First-principles data

a Si vacancy near the interface of SiO2 on Si(001) (model 3), 4.8 Å into the Si from interface 2, at a site bonded to 4 Si by HSE (remark: one site in one model; a nearby site is lower; a lower state of another sort isn't counted; not converged with the cell's size; this method missed its lab check) → Et − Ev (+1/0), Si 0.02 eV, depth of the (+1/0) transition level below the Si conduction band edge 1.10 eV, +1/0 trap level above the valence band edge of amorphous SiO₂ 4.18 eV, thermodynamic transition level (+1/0), energy below the conduction band minimum of amorphous SiO₂ 3.29 eV
Si dangling bond (backed by three Si) near the interface of HfO2/SiO2 on Si(001) (model 2), depth 0.8 Å in the Si, upper (001) face against SiO₂, interface 1 by TASK (remark: one site in one model; one charge is only metastable; the same calculation in HSE06 failed its lab check) → Et − Ev (+1/0), Si -0.24 eV